First-principles data

VNiSi in No. 156 / r2SCAN+rVV10 / electronic DOS in a window of about ±0.4 eV centered on the Fermi energy: 0.565 states/eV per atom / DOS spin polarization near E$_F$: 3.83 % / highest spin moment of any atom: 0.955 Bohr magnetons
Y$_2$Sc$_4$InN$_7$ in No. 44 / HISS / computed width of the largest electronic gap close to E$_F$: 1.979 eV / computed energy gap between occupied and unoccupied states: 1.979 eV
Hf$_4$NiPd$_7$Sn$_4$ in No. 215 / r2SCAN meta-GGA / electronic DOS in a window of about ±0.4 eV centered on the Fermi energy: 0.388 states/eV per atom
FeNi$_4$Al in No. 12, (1 0 0) facet, 7.6 Å thick film / GGA-PBEsol / net spin moment: 0.65 Bohr magnetons per atom
Au$_3$AgZn$_4$ in No. 166 / optPBE-vdW / computed band gap: 0.00 eV
Ca$_2$Pd$_6$Sn in No. 147 / HSE06 hybrid DFT / electronic DOS in a window of about ±0.4 eV centered on the Fermi energy: 0.260 states/eV per atom
LaAu$_4$ in No. 139 / r2SCAN meta-GGA / E$_f$: -0.63 eV atom⁻¹
Al$_3$NP$_2$ in No. 186, neutral Al-site vacancy (VAl) (next to 4 P), 48 atoms/cell / r2SCAN meta-GGA (remark: doubtful) / M$_{tot}$ per cell: 0.113 Bohr magnetons / highest spin moment of any atom: 0.022 Bohr magnetons